crystal  case  theory  remark  result
cyclo[CH(SiH2)CHCHCHCH]* → Cp(ads) + SiH2* on the Si-terminated (10-12) surface of TaSi2  -  r2SCAN+rVV10//rev-vdW-DF2  not checked against measurements  reaction energy (each species adsorbed separately) 0.40 eV
bare TiN(100) slab  reaction MoCl5 → MoCl4* + Cl* at a full inhibitor layer of benzenethiol (bound by PhSH → C6H5S* + ½ H2; 2.8 per nm²), less one molecule per cell,, 1.78 nm² surface unit cell  rev-vdW-DF2//r2SCAN+rVV10  not checked against measurements; the inhibitors move aside, over an unknown barrier  reaction energy (from the separated reactants to the adsorbed products) -4.11 eV
reaction Mo(acac)* + O* → Mo(CH3C(O)CC(CH3)O)* + OH* on Mo(110)  acac: acetylacetonate  r2SCAN+rVV10//rev-vdW-DF2  this method puts whole depositions too far uphill  reaction energy (each species adsorbed separately) 0.77 eV
(0001) surface of β-Si3N4 with 6.0 OH and 6.0 NH groups per square nanometre  reaction N-H* + HfI4 → N-HfI3* + HI, 1.50 nm² surface unit cell  ωB97M-V//r2SCAN+rVV10  not checked against measurements; other bonds change too; the slab has a lower form  reaction energy (from the separated reactants to the adsorbed products) -0.38 eV; reaction energy (from the separated reactants to the separated products) 0.00 eV; desorption energy of the gaseous product 0.37 eV
amorphous SiO2 surface with an OH density of 4.1 nm⁻²  reaction O-H* + (O)2Hf(NEtMe)2* → (O)3Hf(NEtMe)* + HNEtMe (later ligand exchange; following O-H* + Hf(NEtMe)4 → O-Hf(NEtMe)3* + HNEtMe and then O-H* + O-Hf(NEtMe)3* → (O)2Hf(NEtMe)2* + HNEtMe; the grafted Hf is bonded to two O of the surface), surface cell area 1.45 nm²  r2SCAN+rVV10  not checked against measurements; one patch of a glass that a learned potential made  reaction energy (to the separated products, at the best site found) 0.13 eV
borosilicate glass (BSG) with 4 B atoms per 15 Si atoms (Si30B8O72 cell)  reaction Si-O + H2O → Si-OH + H-O of one molecule with one Si-O bond, scission of a representative 1.62 Å bond, with 4 O around the attacked silicon and 2 Si subtending 136° at the leaving oxygen  PBE0-D3(BJ) on r2SCAN+rVV10 geometries  the same calculation in r2SCAN+rVV10 missed its lab check on reaction energies; the glass is a bond-switching model  reaction energy (from the free gas and the empty glass, negative if favourable) 0.36 eV
bare Cu(111)  reaction Ru(dmbd)(CO)3 → Ru(CO)3* + dmbd* (Ru(dmbd)(CO)3 = tricarbonyl(2,3-dimethylbutadiene)ruthenium) at a full inhibitor layer of 3-hexyne (bound by hexyne → C6H9* + ½ H2; 2.7 per nm²), less one molecule per cell,, 1.48 nm² cell  r2SCAN+rVV10  not checked against measurements; the inhibitors move aside, over an unknown barrier  reaction energy (from the separated reactants to the adsorbed products) -0.95 eV
the reaction SiF2CH3* → SiFCH3* + F* on Ru(0001)  -  RPBE//rev-vdW-DF2  not checked against measurements  reaction energy (each species adsorbed separately) 0.73 eV
decomposition step of surface-bound cyclic C(CHCH2)CHCHCHCH to cyclic C(CHCH)CHCHCHCH plus adsorbed H on Rh(211)  -  r2SCAN+rVV10//rev-vdW-DF2  not checked against measurements; the slab's lower magnetic state isn't used  reaction energy (each species adsorbed separately) 0.16 eV
the reaction CH2OH* → CH2* + OH* on Ni/Si-terminated NiSi(010) (axes b < a < c)  -  r2SCAN+rVV10//rev-vdW-DF2  not checked against measurements  reaction energy (each species adsorbed separately) -1.48 eV
splitting of adsorbed SiHN(C(CH3)(NCH3))(CH3) into surface-bound SiH and N,N'-dimethylacetamidinate fragments on the NiSi2(111) face terminated by silicon  Me-amd: N,N'-dimethylacetamidinate  RPBE//rev-vdW-DF2  not checked against measurements  reaction energy (each species adsorbed separately) -0.15 eV
bare Si(111), with adatoms and rest atoms (2×2)  etch step Cl2(g) → 2 Cl (each on 1 Si) (Cl2 breaking its Cl-Cl bond), surface unit cell of 1.54 nm²  r2SCAN+rVV10  not checked against measurements  reaction energy (from the separated reactants to the product) -5.47 eV
reaction Ni(tmeda)Cl2* + SiCl3* → Ni(tmeda)Cl* + SiCl4* on Ni-terminated δ-Ni2Si(100) (axes b < a < c)  tmeda: tetramethylethylenediamine  rev-vdW-DF2  this method puts whole depositions too far uphill  reaction energy (each species adsorbed separately) -0.23 eV
the reaction SiF3CH3* → SiF2CH3* + F* on Ir(111)  -  RPBE//rev-vdW-DF2  not checked against measurements  reaction energy (each species adsorbed separately) 0.99 eV
CH2NH2(a) → CH2NH(a) + H(a) on the Si-terminated (111) face of CoSi2  -  r2SCAN+rVV10//rev-vdW-DF2  not checked against measurements  reaction energy (each species adsorbed separately) -0.38 eV
reaction CH* → C* + H* on Si-terminated C54-TiSi2(111)  -  optB88-vdW//rev-vdW-DF2  not checked against measurements; the surface itself rearranges  reaction energy (each species adsorbed separately) 0.12 eV
the reaction SiH4* + F* → SiH3* + HF* on W(110)  -  r2SCAN+rVV10//rev-vdW-DF2  not checked against measurements  reaction energy (each species adsorbed separately) 1.40 eV
(0001)-oriented α-Al2O3 with a hydroxylated surface, 15.3 bridge-bonded OH per nm²  reaction O-H* + (O)2AlCl* → (O)3Al* + HCl (later ligand exchange; following O-H* + AlCl3 → O-AlCl2* + HCl and then O-H* + O-AlCl2* → (O)2AlCl* + HCl; the grafted Al is bonded to two O and one OH of the surface), surface cell area 1.37 nm²  r2SCAN+rVV10  not checked against measurements  reaction energy (to the separated products) 2.16 eV
bare TiC(100)  etch step HCl(g) → Cl (on 1 Ti) + H (on 1 C) (HCl breaking its H-Cl bond), 1.21 nm² cell  rev-vdW-DF2//r2SCAN+rVV10  not checked against measurements  reaction energy (from the separated reactants to the product) -1.11 eV
reaction Zr(N(CH3)2)4* → Zr(N(CH3)2)3* + N(CH3)2* on Si-terminated ZrSi2(021) (axes c < a < b)  -  rev-vdW-DF2  this method puts whole depositions too far uphill  reaction energy (each species adsorbed separately) -1.02 eV
adsorbed MoF5 + adsorbed Si → adsorbed MoF4 + adsorbed SiF on Si-terminated Mo3Si(110)  -  optB88-vdW//rev-vdW-DF2  this method puts whole depositions too far uphill; a bond is so stretched that an adsorbate may be little more than its pieces  reaction energy (each species adsorbed separately) -0.69 eV
amorphous HfO2 surface with an OH density of 6.7 nm⁻²  reaction O-H* + Hf(NMe2)4 → O-Hf(NMe2)3* + HNMe2 (Hf(NMe2)4 = tetrakis(dimethylamido)hafnium) at a full inhibitor layer of pivalic acid (bound by tBuCOOH + OH* → C5H9O2* + H2O; 3.3 per nm²), 1.19 nm² surface unit cell  optB88-vdW//r2SCAN+rVV10  not checked against measurements; a surface atom is drawn up, over an unknown barrier; one patch of a glass that a learned potential made  reaction energy (from the separated reactants to the adsorbed products) 0.56 eV; reaction energy (from the separated reactants to the separated products) 0.76 eV
Si0.5Ge0.5(100)-(2×1) with one F per dimer atom  etch step (*Si)2GeF2 → the surface without it + GeF2(g) (GeF2 leaving; once the site has reacted with 1 F2), initial bond lengths at one Ge site: Ge–F 1.72 and 1.77 Å, Ge–Si 2.39 and 2.40 Å, cell area 1.22 nm²  rev-vdW-DF2//r2SCAN+rVV10  r2SCAN+rVV10 missed its lab check on desorption; one random arrangement of the alloy  reaction energy (to the separated products) 1.79 eV; desorption energy of the gaseous product 0.78 eV
the reaction CH3N* → CH2N* + H* on Al-terminated γ-TiAl(110)  -  RPBE//rev-vdW-DF2  not checked against measurements  reaction energy (each species adsorbed separately) -0.07 eV